Calculated properties

[rev-vdW-DF2] surface reaction CH3C(CH2)O(ads) + O(ads) → CH2C(CH2)O(ads) + OH(ads) on Ru(10-15) (remark: the barrier may be too low, as DFT didn't follow the whole path): length of the breaking C-H bond in the transition state = 1.54 Å, length of the forming H-O bond in the transition state = 1.15 Å, imaginary frequency of the transition state (magnitude, rigid slab) = 1014 1/cm, net Bader charge of the adsorbate at the transition state = -1.20 e, ΔZPE‡ (forward) = -0.16 eV